DFT results

compound  case  method  remark  result
the reaction Co(acac)2* → Co(acac)* + acac* on Si-terminated CoSi2(111) precovered with 8.1 H per nm²  1.49 nm² cell, acac: acetylacetonate  harmonic transition-state theory on optB88-vdW//rev-vdW-DF2  the same calculation in rev-vdW-DF2 missed its lab check on clean surfaces' barriers; the layer has a lower arrangement that the search missed; DFT didn't follow the whole path; may be too fast, as any rise to the separated fragments isn't counted  log10 kf(200 °C) in s⁻¹ 6.4; log10 kf(300 °C) in s⁻¹ 7.8; log10 kf(400 °C) in s⁻¹ 8.8; log10 of the probability of reaction per impinging gas molecule at 300 °C, provided the layer does not block it 0.0
elementary step CCHCHCHC* → CHCHCHC* + C* over Ir(111) in the presence of 3.9 preadsorbed N* per nm²  1.03 nm² cell  harmonic transition-state theory on r2SCAN+rVV10//rev-vdW-DF2  the same calculation in rev-vdW-DF2 missed its lab check on clean surfaces' barriers; the barrier may be too high, as the path starts above the reactants' lowest state; the saddle has no imaginary mode on a rigid slab; the layer rearranges into a higher form than its reference, and a lower one may exist  log10 kf(200 °C) in s⁻¹ -6.9; log10 kf(300 °C) in s⁻¹ -3.5; log10 kf(400 °C) in s⁻¹ -1.1; log10 of the site-normalized backward rate constant in s⁻¹ at unit coverages, 300 °C 6.2